harmonic transition-state theory on rev-vdW-DF2 run on Langmuir–Hinshelwood reaction between Si2H6* and Cl* giving SiH3SiH2* and HCl* on Si-terminated TiSi(210) (axis convention b < c < a) (remark: this method missed its lab check on barriers; only an estimate, as no saddle converged) finished: log10 of the backward rate constant in s⁻¹ (300 °C, per site at unit coverages) = 10.4
harmonic transition-state theory on RPBE//rev-vdW-DF2 run on Mo(NH3)(CO)4(ad) → Mo(NH2)(CO)4(ad) + H(ad) on β-Mo2N(001) (Mo/N-terminated) (remark: a ligand is bound by another atom than usual) finished: log10 of the backward rate constant in s⁻¹ (300 °C, per site at unit coverages) = -0.7
harmonic transition-state theory on optB88-vdW//rev-vdW-DF2 run on MoF(ads) → Mo(ads) + F(ads) on Mo3Si(110) (Si termination) with 14.8 Si nm⁻² preadsorbed, supercell area of 1.35 nm² (remark: the same calculation in rev-vdW-DF2 missed its lab check on clean surfaces' barriers; the surface itself rearranges; the layer rearranges into a higher form than its reference, and a lower one may exist; an adsorbed state may be short-lived; the layer has a lower arrangement that the search missed; the barrier may be too high, as the path starts above the reactants' lowest state; the saddle has no imaginary mode on a rigid slab; a lower path, on which other bonds change too, may exist) finished: log10 of the backward rate constant in s⁻¹ (300 °C, per site at unit coverages) = 4.3
harmonic transition-state theory on optB88-vdW//rev-vdW-DF2 run on HI(ads) → H(ads) + I(ads) over Ir(111) at 7.8 nm⁻² CO precoverage, supercell area of 1.03 nm² (remark: the same calculation in rev-vdW-DF2 missed its lab check on clean surfaces' barriers; the layer rearranges into a higher form than its reference, and a lower one may exist; the saddle is mainly another motion than the bond's breaking) finished: log10 of the backward rate constant in s⁻¹ (300 °C, per site at unit coverages) = -0.6